| crystal | space group | method | remark | electron effective mass m* [m_0] |
|---|---|---|---|---|
| monoclinic In2TaNbO8 | P2, monoclinic | N12 | - | 1.26 |
| RbK3S2 | P-4m2 | r2SCAN meta-GGA | - | 0.37 |
| orthorhombic AgGeNO | Pmc2_1, orthorhombic | DFT (PBEsol) | - | 0.42 |
| Cu2In2STeSe2 | C2 | HISS+SOC | - | 0.13 |
| orthorhombic BeHgCdTe3 | Imm2, orthorhombic | r2SCAN meta-GGA | - | 0.10 |
| hexagonal NaIrTe2 | P6_3/mmc, hexagonal | SCAN | - | 0.24 |
| NaCu3SSe | P3m1 | DFT-LDA | - | 0.24 |
| K4LiI5 | R-3m | EV93 | - | 0.37 |
| monoclinic CaMgRb2I6 | Pm, monoclinic | mBJ | - | 0.72 |
| monoclinic SrMgTi2SnO8 | Cm, monoclinic | DFT (PBEsol) | doubtful | 2.05 |
| monoclinic Sr2PdTeO6 | C2/m, monoclinic | TASK | - | 2.43 |
| trigonal K2AlO2F | P-3m1, trigonal | BEEF-vdW | - | 0.43 |
| tetragonal RbClF | I4/mmm, tetragonal | PBEsol+D3(BJ) | - | 1.53 |
| monoclinic CaLaAgTe3 | P2_1/m, monoclinic | DFT (PBEsol) | - | 0.38 |
| tetragonal Sc2SiO5 | I4_1/amd, tetragonal | r2SCAN meta-GGA | - | 0.80 |
| orthorhombic BaAl2S2Se2 | Cccm, orthorhombic | HSE12s | doubtful | 0.68 |